Computed values

## CsLi2O4RbZn2 (No. 21)
optB88-vdW results
calculated Eg^dir: 2.523 eV

## lithium tetraselenophosphate (No. 31)
HSEsol results
calculated Eg^dir: 2.926 eV